Simulation summary

formula  functional  misfit volume ΔV [Å³]
Zr impurity in Al at T = 600 K  r²SCAN  9.44